Computed values

At the r2SCAN level, Mg4Pd3 intermetallic (R-3) shows a cell parameter a of 11.95 Å and a unit cell dimension c of 5.551 Å.
According to PET-OMat-S (machine-learned potential), antimony incorporated on the tantalum sublattice in tantalum nitride Ta4N5 (I4/m) (1 in 16) has a ΔE_sub of 6.0 eV.